Calculated properties

1. TiN in Fm-3m, free-standing 0.64 nm thick (100) film, 3 atomic layers, with 5.6 O atoms/nm² adsorbed in an ordered layer on the top face, 300 K, current along [011]: r²SCAN (remark: not checked against measurements; partly reconstructed from the ideal cut) conductance per unit width in the ballistic limit (Fermi energy shifted by -0.2 eV) 5.75 G₀/nm, conductance per unit width in the ballistic limit (Fermi energy shifted by -0.1 eV) 6.12 G₀/nm, conductance per unit width in the ballistic limit (Fermi energy shifted by +0.1 eV) 6.36 G₀/nm, conductance per unit width in the ballistic limit (Fermi energy shifted by +0.2 eV) 6.61 G₀/nm
2. gaseous W(O)H2, name: dihydridooxotungsten: ωB97M-V//ωB97X-D3(BJ) (remark: not checked against measurements) vertical ionization potential 9.56 eV, adiabatic ionization energy 8.44 eV, vertical first electron affinity 1.28 eV
3. the reaction cyclo[CH(SiCl)CHCHCHCH]* → cyclo[CH(Si)CHCHCHCH]* + Cl* on Si-terminated IrSi(011) (axes b < a < c): optB88-vdW//rev-vdW-DF2 (remark: the same calculation in rev-vdW-DF2 missed its lab check; the saddle is mainly another motion than the bond's breaking) ETS − EIS, with the adsorbed reactant as initial state 0.69 eV
4. gaseous Cu(NMe2): PBE0-D3(BJ) dipole moment 2.34 D, E_HOMO -5.20 eV, calculated energy difference between the LUMO and the HOMO 2.99 eV, E_ZPVE 211.9 kJ mol⁻¹, absolute entropy at 298 K (standard state) 315 J/(mol K), calculated harmonic wavenumber of the strongest IR absorption band 2937 cm⁻¹
5. RuO4 on amorphous SiO2 with 4.1 OH/nm², molecularly adsorbed at 0.69 per nm²: RPA@PBEsol//r2SCAN+rVV10 (remark: not checked against measurements; one small patch, and a learned potential made the glass; the surface is metastable, as it has a lower form) ΔE_ads (negative means binding) -0.48 eV
6. Ru (0001), bare, reaction Ru(chd)(CO)3 → Ru(chd)(CO)2* + CO* (Ru(chd)(CO)3 = tricarbonyl(1,3-cyclohexadiene)ruthenium) at a full inhibitor layer of acetylacetone (enol) (bound by Hacac → C5H7O2* + ½ H2; 2.5 per nm²), A = 1.57 nm², P = 10 Pa: transition-state theory on rev-vdW-DF2//r2SCAN+rVV10 (remark: not checked against measurements; from a constrained structure, not a true saddle; the inhibitors move aside, over an unknown barrier; the top may be a constrained point on the way into the layer; with estimated vibrations) log10 of the site-normalized net reaction rate in s⁻¹ at 150 °C, with competing channels neglected -12.3, log10 of the site-normalized net reaction rate in s⁻¹ at 250 °C, with competing channels neglected -10.3, log10 of the site-normalized net reaction rate in s⁻¹ at 350 °C, with competing channels neglected -9.0
7. RuH2(PF3)2* → RuH2(PF3)* + PF3* on Al-terminated RuAl(100) with 7.4 preadsorbed Al atoms/nm², lateral cell area: 1.07 nm²: r2SCAN+rVV10//rev-vdW-DF2 (remark: the same calculation in rev-vdW-DF2 missed its lab check on clean surfaces' barriers) ETS − EIS, with the adsorbed reactant as initial state 1.05 eV, activation energy of the reverse reaction from the separately adsorbed products 0.80 eV, change in transition-state energy from the clean surface, with both energies relative to the gas -0.79 eV
8. bare Mo(110), C atom (in C5H4; bonded to 2 C, and to 2 Mo of the surface) of the adsorbed product of the step C5H5* → C5H4* + H* (earlier: Cp is adsorbed alone), coverage 0.89 per nm²: r2SCAN+rVV10 (remark: the product may have lower forms) shortest C-C bond distance 1.44 Å, C-C bond length (max) 1.45 Å, d_min(C_ads–Mo_surf) 2.17 Å, distance from C to the farthest surface Mo atom bonded to it 2.33 Å, vertical position with respect to the top non-H surface atom prior to adsorption 1.8 Å